Computed values

Within PET-OMat-S (machine-learned potential), BaCuGe3 (I4mm) is found to have a formation energy of -0.35 eV/atom.
SrMg2Pt (R3m) was studied in vdW-DF3-opt1 (remark: doubtful: it includes the strain energy of another functional's geometry), where its formation energy equals -0.53 eV/atom.
TaMo2Se6 (Cm) was studied in r²SCAN+D3(BJ), where its formation energy equals -0.81 eV/atom.
Within N12, Cu4SnSiTe6 (Cm) (remark: doubtful: it includes the strain energy of another functional's geometry) is found to have a formation energy of -0.08 eV/atom.
Within DFT (r2SCAN), 6H-BaFeO3 (P63/mmc) (remark: doubtful: it includes the strain energy of another functional's geometry) is found to have a formation energy of -2.25 eV/atom.
Within r²SCAN+SOC, Ba3SrZn8Al2Sn6 (Fmm2) (remark: doubtful: it includes the strain energy of another functional's geometry) is found to have a formation energy of -0.41 eV/atom.
Within DFT (PBEsol), Sc4Ir2Rh (R-3m) is found to have a formation energy of -0.89 eV/atom.
Ba2IrRh3Ga10 (Cm) was studied in DFT (PBEsol), where its formation energy equals -0.55 eV/atom.
Zn3CdHg2O6 (Cm) was studied in DFT (PBEsol), where its formation energy equals -0.96 eV/atom.
Within DFT (r2SCAN), In6Al3GaP2As8 (C2) is found to have a formation energy of -0.46 eV/atom.
Mg3LaY2Ir3 (Amm2) was studied in PET-OMat-S (machine-learned potential), where its formation energy equals -0.65 eV/atom.
La2IrRh2Hg (C2/m) was studied in PET-MAD-S 1.6 (machine-learned potential), where its formation energy equals -0.61 eV/atom.